| Compound | Symmetry | Case | Functional | Result |
|---|---|---|---|---|
| trigonal Al1 Bi1 Ga1 N1 | P3m1 | using the GaAlNSb cell parameters | r2SCAN | density of states within about 0.2 eV of the Fermi level 0.365 states/eV per atom; mean Fermi velocity 5.196 10⁵ m/s |
| rhombohedral Cl6 In2 Rb1 Ti1 | R3 | biaxially strained by -1.5% in the (0001) plane | MS-B86bl | density of states within about 0.2 eV of the Fermi level 0.492 states/eV per atom; spin polarisation near the Fermi level 100 %; largest spin moment on one atom 0.934 μB |